{"formula": "Fe4RuRh3", "sg": "Cmmm", "xc": "r²SCAN", "maximum local magnetic moment [Bohr magnetons]": 3.45, "net magnetization [T]": 1.97, "abs(P(EF)) [%]": 53, "lowest energy among non-FM spin configurations, referenced to FM [meV per magnetic atom]": 39}
{"formula": "U3TiBi3Sb2", "sg": "P63/mcm, No. 193", "xc": "r²SCAN", "maximum local magnetic moment [Bohr magnetons]": 2.68, "net magnetization [T]": 0.14, "abs(P(EF)) [%]": 7, "lowest energy among non-FM spin configurations, referenced to FM [meV per magnetic atom]": -24}
{"formula": "CsMnFeSe3", "sg": "C2221, No. 20", "xc": "r²SCAN", "maximum local magnetic moment [Bohr magnetons]": 3.81, "net magnetization [T]": 0.00, "lowest energy among non-FM spin configurations, referenced to FM [meV per magnetic atom]": -486}
{"formula": "MoMnOsGa", "sg": "I-4m2, No. 119", "xc": "r²SCAN", "maximum local magnetic moment [Bohr magnetons]": 3.54, "net magnetization [T]": 0.00, "abs(P(EF)) [%]": 0.0, "lowest energy among non-FM spin configurations, referenced to FM [meV per magnetic atom]": -97}
{"formula": "SrLaNiO4", "sg": "I4mm, No. 107", "xc": "r2SCAN+U", "remark": "the magnetic order is undecided", "maximum local magnetic moment [Bohr magnetons]": 1.19, "net magnetization [T]": 0.13, "abs(P(EF)) [%]": 100, "lowest energy among non-FM spin configurations, referenced to FM [meV per magnetic atom]": 3}
{"formula": "Mn2FeOF5", "sg": "Pca21, No. 29", "xc": "r2SCAN+U", "maximum local magnetic moment [Bohr magnetons]": 4.23, "net magnetization [T]": 0.00}
{"formula": "CsLi2FeF6", "sg": "Immm, No. 71", "xc": "r²SCAN", "maximum local magnetic moment [Bohr magnetons]": 4.05, "net magnetization [T]": 0.00, "lowest energy among non-FM spin configurations, referenced to FM [meV per magnetic atom]": -2}
{"formula": "BeNiAlN2", "sg": "R3m, No. 160", "xc": "GGA-PBE", "maximum local magnetic moment [Bohr magnetons]": 0.33, "net magnetization [T]": 0.10, "abs(P(EF)) [%]": 47, "lowest energy among non-FM spin configurations, referenced to FM [meV per magnetic atom]": 1}
{"formula": "Cu3TiCl6", "sg": "P31m, No. 157", "xc": "r2SCAN+U+rVV10", "maximum local magnetic moment [Bohr magnetons]": 0.85, "net magnetization [T]": 0.00, "lowest energy among non-FM spin configurations, referenced to FM [meV per magnetic atom]": -2}
{"formula": "Na2CoO3", "sg": "Cc", "xc": "r²SCAN", "maximum local magnetic moment [Bohr magnetons]": 1.98, "net magnetization [T]": 0.00, "lowest energy among non-FM spin configurations, referenced to FM [meV per magnetic atom]": -5}
{"formula": "CuRhF6", "sg": "R-3", "xc": "r²SCAN", "maximum local magnetic moment [Bohr magnetons]": 0.99, "net magnetization [T]": 0.25, "lowest energy among non-FM spin configurations, referenced to FM [meV per magnetic atom]": 38}
{"formula": "Rb6Fe2Ge5As7", "sg": "Cm", "xc": "r²SCAN", "maximum local magnetic moment [Bohr magnetons]": 3.07, "lowest energy among non-FM spin configurations, referenced to FM [meV per magnetic atom]": -216}